| compound | system | method | remark | energy change on reactive adsorption of the gas-phase molecule (negative if exothermic) [eV] |
|---|---|---|---|---|
| O3 adsorbed on α-cristobalite SiO2(101) with 4.9 Si-H per nm² | coverage 0.61 per nm², reacted: split into OH (with H from the surface, on Si) and O2H (with H from the surface, on Si), 1 O-O bond opened | r2SCAN+rVV10 | not checked against measurements; other products may be lower | -7.85 |
| GeH4 on rutile TiO2(110) with a fluorinated surface of 5.2 terminal and 5.2 bridging F per nm² | coverage 0.87 per nm², reacted: split into GeH2F2 (with F2 from the surface, unbound) and H2 (unbound), 2 Ge-H bonds opened and 1 H-H bond formed | RPBE-D3//r2SCAN+rVV10 | not checked against measurements; electrons probably enter the slab's conduction band, so it's sensitive to the cell and method; depends on the slab's thickness; the surface is metastable, as it has a lower form; other products may be lower | -1.13 |
| Ta(NtBu)(NEt2)3 adsorbed on bare TiN(111), ending in Ti | coverage 0.68 per nm², reacted: split into TaC16H38N4 (on Ti) and H (on Ti), 2 C-H bonds opened and 1 Ta-H bond formed | rev-vdW-DF2 | the same calculation in r2SCAN+rVV10 missed its lab check; other products may be lower | -6.37 |
| hexafluoroacetylacetone (enol) adsorbed on fluorinated bixbyite In2O3(111), with 3.4 bridging F per nm² | coverage 0.56 per nm², reacted: split into C5HO2F6 (on In) and H (on O), 1 O-H bond opened | HSE06-D3//r2SCAN+rVV10 | not checked against measurements; other products may be lower | -1.72 |